DFT results

## MoAlN₂ (112̄0) in P3m1, trigonal, 7.5 Å film
r²SCAN results
electron work function: 3.61 eV

## CoNi (010) in Pnma, orthorhombic, 7.9 Å film
HSE03 results
computed bandgap energy: 0.00 eV

## TiCrCl6, sheet
HSEsol results
remark: doubtful: the cell and its end members may not have kept one structure
alloy formation energy referenced to the corresponding CrCl₃ and TiCl₃ sheets: 2.580 meV/atom

## Hf₃Ta₃NbC₇ in I4mm, tetragonal
PET-MAD-S 1.6 (machine-learned potential) results
elastic stiffness c44: 117.9 GPa
Hill-averaged Poisson ratio: 0.229

## CuInTeS in P1, triclinic
vdW-DF2 results
cell volume per atom: 28.9 Å³ per atom

## Sr₂TiRuO₆ in Fm3̄m, cubic, aluminum at the ruthenium position (Al_Ru), 1 in 4
r²SCAN results
ΔE_sub: -5.31 eV

## CuSe₂ (101̄0) in P6₃/mmc, hexagonal, 9.8 Å film
HSE results
remark: doubtful: it includes the strain energy of another functional's geometry
surface energy γ: 0.14 J m-2

## LaAuO in P4/nmm, (101) surface, 7.0 Å film
r²SCAN results
conduction band minimum below the vacuum level: 2.86 eV

## Cd₂Mn₃O₈ in C2/m, monoclinic
HSE results
remark: not the ground state
minimum interatomic distance: 1.842 Å

## Sr₃YRhO₆ in R3̄c, rhombohedral, europium at the yttrium position (Eu_Y), 1 in 4
HISS results
computed E_LUMO − E_HOMO: 4.041 eV
total magnetic moment per cell: 6 Bohr magnetons
maximum local spin moment: 5.938 Bohr magnetons

## Pd₃Pt₃CoAl₂ in Cm, monoclinic
GGA-PBEsol results
cell volume per atom: 14.0 Å³ per atom

## CeH₂P₂O₆ in P3̄m1, trigonal, 2D form, 3 layers
r²SCAN+D4 results
computed min. direct gap: 1.692 eV

## Au₁₃Cu₂ in P1̄, triclinic, zinc at the gold position (Zn_Au) (site 6 of 7), 1 in 26
HSE results
electronic density of states near the Fermi level (within about 0.4 eV): 0.224 states/eV per atom

## PtTe₂ in P3̄m1, trigonal
MS-PBEl results
electronic density of states near the Fermi level (within about 0.4 eV): 0.396 states/eV per atom

## Mg₂GaGe (010) in P2₁/m, monoclinic, 6.0 Å film
DFT-LDA results
electronic density of states near the Fermi level (within about 0.2 eV): 0.322 states/eV per atom

## PdPb₂, thin film exposing the (100) face, about 14 Å thick, with In for the outermost Pb
DFT-LDA results
electronic density of states near the Fermi level (within about 0.2 eV): 0.570 states/eV per atom

## Cd₄HgZnTe₆ in Cm, monoclinic
HSE results
computed widest DOS gap near the Fermi level E_F: 1.205 eV
computed E_LUMO − E_HOMO: 1.205 eV

## Co₃NiCu₄ in Amm2, orthorhombic, neutral vacant cobalt site (Va_Co) (next to 4 Co, 6 Cu and 2 Ni), 32-atom cell
GGA-PBEsol results
electronic density of states near the Fermi level (within about 0.4 eV): 0.907 states/eV per atom
degree of spin polarisation around E_F: -60.05 %
total magnetic moment per cell: 19.48 Bohr magnetons
maximum local spin moment: 1.649 Bohr magnetons

## Ge3Si in R3m, Al substituting for Ge (site 1 of 6), 1 in 24
r²SCAN results
computed widest DOS gap near the Fermi level E_F: 0.558 eV
computed E_LUMO − E_HOMO: 0.000 eV

## La₂Ni₃PtGe₄ in P4̄m2, tetragonal
HSE results
computed bandgap energy: 0.00 eV

## ScNi6P4 in P-6m2, neutral Ni vacancy (11-fold site), 33-atom cell, from the pure elements
HSE results
remark: doubtful: it includes the strain energy of another functional's geometry
ΔE_f: 1.34 eV

## CsCrTe₂ in R3̄m, rhombohedral
HSE results
CBM effective mass: 0.28 mₑ

## La₆CSb₂ (111) in Fm3̄m, cubic, 17.3 Å film
mBEEF results
computed bandgap energy: 0.00 eV

## 6H-BaTiO₃, silver at the titanium position (Ag_Ti) (site 1 of 2), 1 in 6
AM05 results
total magnetic moment per cell: 1 Bohr magnetons
maximum local spin moment: 0.311 Bohr magnetons